Simulation summary

## reaction in water in which H2O2, acting with the H3O⁺ cation, oxidizes the Ge–Si bond of Ge(SiH3)(OH)2-SiH3 (a molecular model of SiGe), +3 explicit H2O, [preassociated etchant] = 1 M, stepwise oxidation
ωB97M-V/SMD//B3LYP-D4 results
remark: this method missed its lab check; ωB97M-V's barriers for Ge and SiGe are far above those from measured etch rates
gas-phase electronic part of the Gibbs energy barrier at 25 °C: -71.6 kJ/mol
continuum solvation part of the Gibbs energy barrier at 25 °C: 95.1 kJ/mol
zero-point part of the Gibbs energy barrier at 25 °C: 5.0 kJ/mol
thermal enthalpy part of the Gibbs energy barrier at 25 °C: -1.0 kJ/mol
entropic (-TΔS) part of the Gibbs energy barrier at 25 °C: 55.5 kJ/mol

## amorphous oxide with a metal composition of In:Ga:Zn = 1:2:1, Ga atom (neighbours O at 1.81, 1.82 and 1.90 Å; H at 1.61 Å; nearest metal Zn at 2.77 Å; 1.61 Å from the defect) at an O vacancy holding one H (charge +1; as H on metal; the missing O was bonded to 1 In, 2 Ga and 1 Zn; nearest metals Ga at 1.8 Å, Ga at 2.1 Å, In at 2.2 Å, Zn at 2.4 Å and Zn at 3.6 Å)
HSE06 ΔSCF on r2SCAN geometries results
remark: not checked against measurements; a learned potential made the glass; without the cell's charged background, about 0.2 eV higher per unit of positive charge
core-level Ga 2p binding-energy shift (relative to its element's mean in the defect-free film): 0.02 eV

## diamond cubic silicon, Zn_Si-Zn_Si associate, charge -1, spin 1/2, about C2h symmetry, nucleus: Si with 4 Si at 2.33 to 2.36 Å, 2.33 Å from the atom with the most spin, mean of 4 alike
r2SCAN on HSE06 geometries results
remark: probably depends on the cell's size
net spin on the atom (in its Voronoi cell): 0.004 electrons

## gas-phase ion-pair formation e⁻ + CoCp(C2H4) → CoCp⁻ + C2H4⁺ + e⁻
ωB97M-V//ωB97X-D3(BJ) results
remark: not checked against measurements; a structure keeps a stray imaginary mode
thermochemical threshold energy at 0 K: 11.28 eV

## unsupported 8-cation-layer ZrO2 (011) slab cleaved from the monoclinic P21/c phase, substitutional NH on O sites, 1 per side per 38 Å² cell
one-shot HSE06 on r2SCAN+rVV10 orbitals and geometries results
remark: not checked against measurements; sensitive to the arrangement of H; the k-mesh can miss a band edge
ionisation energy (mean of both faces): 6.70 eV
electron affinity (mean of both faces): 1.69 eV
calculated band gap (counting any surface states): 5.02 eV

## α-cristobalite SiO2(101) with 4.9 single Si-OH groups per nm², reaction O-H* + Si(nPr)(OMe)3 → O-Si(OMe)3* + C3H8 (first ligand exchange), cell cross-section 1.63 nm² parallel to the surface
HSE06-D3(BJ)//r2SCAN+rVV10 results
remark: r2SCAN+rVV10 missed its lab check on barriers; a higher saddle may lie on the way
activation barrier (from the adsorbed state): 2.14 eV
transition-state energy (relative to the separated reactants): 0.95 eV
reverse barrier (from the adsorbed products): 3.04 eV

## non-crystalline InGaZnO4, Ga atom (bonded to 4 O; 3.91 Å from the defect) at an O vacancy (charge +2; the missing O was bonded to 2 Ga and 1 Zn; nearest metals Ga at 2.3 Å, Zn at 2.6 Å, Ga at 3.0 Å, Ga at 3.4 Å and Zn at 3.4 Å)
r2SCAN meta-GGA results
remark: not checked against measurements; a learned potential made the glass; without the cell's charged background, about 0.2 eV higher per unit of positive charge; with the core hole its sign may differ
initial-state Ga 1s binding-energy shift (relative to its element's mean in the defect-free film): -0.41 eV
initial-state Ga 1s binding-energy shift (relative to the same atom without the defect): -0.34 eV

## amorphous oxide with a metal composition of In:Ga:Zn = 1:3:6, O vacancy (charge +1; the missing O was bonded to 1 Ga and 3 Zn; nearest metals Zn at 1.7 Å, Zn at 1.7 Å, Zn at 2.5 Å, Ga at 2.8 Å and Zn at 3.1 Å)
HSE06 hybrid DFT results
remark: not checked against measurements; a learned potential made the glass
energy relative to the mean of the two neighbouring charge states (positive if this form is never stable): 0.64 eV